Simulation summary

RuNiPt2 in P4/mmm by DFT (PBEsol) => formation energy 0.06 eV/atom
ordered Sn$_{1.5}$Ge$_{0.5}$C in I$\bar{4}$m2, +1.5% [110] uniaxial strain, lateral dimensions fixed by DFT (PBEsol) (remark: doubtful) => density of states within about 0.2 eV of the Fermi level 0.106 states/eV per atom
Al1 Ge1 Ni6 in P4/mmm, [001], [110] shear strain component = +3.6% by DFT (PBE) => mean distance to the nearest neighbour 2.493 Å, shortest distance from Ge to its first shell of neighbours 2.491 Å, longest distance from Ge to its first shell of neighbours 2.563 Å
Cr5 Te8 in P$\bar{3}$m1 by DFT (PBE) => lattice constant a 7.861 Å, lattice constant c 6.147 Å, density 6.465 g/cm³, mean distance to the nearest neighbour 2.725 Å
Ni2 Pt1 Si4 Zr1 in Pm, at p = 16 GPa by DFT (PBEsol) => density 8.373 g/cm³, mean distance to the nearest neighbour 2.308 Å, shortest distance from Ni to its first shell of neighbours 2.077 Å, longest distance from Ni to its first shell of neighbours 2.971 Å, change in volume -8.612 %
SnZn3O4 in C2/m by DFT (LDA) => density 6.914 g/cm³, mean distance to the nearest neighbour 2.085 Å, lattice constant a 10.13 Å, lattice constant b 3.018 Å, lattice constant c 6.014 Å, β of the conventional cell 98.35 °
C3 Si1 Sn4 in Pmm2 by DFT (LDA) => density of states within about 0.2 eV of the Fermi level 0.373 states/eV per atom
lithium metathioborate in R3m, at p = 6 GPa by AM05 => mean electron effective mass 0.43 m_e
Ba4 O15 Pb1 Sn5 in P4/mmm, [100], [001] shear strain component = +2.25% by DFT (r2SCAN) => mean distance to the nearest neighbour 2.224 Å, shortest distance from Ba to its first shell of neighbours 2.891 Å, longest distance from Ba to its first shell of neighbours 2.958 Å
Ge2 Sc2 Se1 Te4 in Cm by DFT (PBEsol) => mean distance from the Sc site to its 6 nearest neighbours 2.877 Å
Ge2 Si3 Sn1 in P3m1, biaxially strained by +0.5% in the (0001) plane by DFT (r2SCAN) => volume 23.4 Å³/atom
C2 Hf1 Si1 in P6$_{3}$mc by AM05 (remark: doubtful: it includes the strain energy of another functional's geometry) => formation energy -0.03 eV/atom
ordered Mg$_{0.5}$Cd$_{0.5}$CuO$_{2}$ in Pm by DFT (PBEsol) => formation energy -1.10 eV/atom
WMoSe3Te in P3m1, -1.2% biaxial strain in the (0001) plane by r2SCAN+D3(BJ) => strain normal to the (0001) plane 0.529 %
SrPbTi2O6 in P4/mmm, -2% biaxial strain in the (001) plane by DFT (LDA) => volume 11.3 Å³/atom
In1 Nb1 S4 in R$\bar{3}$m by DFT (PBEsol) => volume 19.8 Å³/atom